| compound | space group | system | method | result | observed |
|---|---|---|---|---|---|
| LaNbVSi2C | P4/mmm | under 15 GPa | GGA-PBEsol | density of states within about 0.4 eV of the Fermi level 0.554 states/eV per atom | - |
| orpiment (As2S3) | P21/c | -2.4% uniaxial strain along [001] | revM11 | calculated smallest direct gap 8.050 eV | unstrained As2S3 (phase not stated): smallest direct gap = 2.9 eV (single crystal, optical absorption and reflectivity) |